Calculated properties

Formula & Case & Theory & Remark & r$_{min}$(E = 1 eV) [Å] & r$_{min}$(E = 3 eV) [Å] & r$_{min}$(E = 10 eV) [Å] & r$_{min}$(E = 30 eV) [Å] & r$_{min}$(E = 100 eV) [Å] \\
\hline
phosphorus–hafnium neutral-atom pair in isolation & lowest electronic state found, head-on collision, by centre-of-mass energy & scalar-relativistic LDA & not checked against measurements; lacks spin-orbit coupling, which matters here & 1.675 & 1.624 & 1.491 & 1.292 & 1.033 \\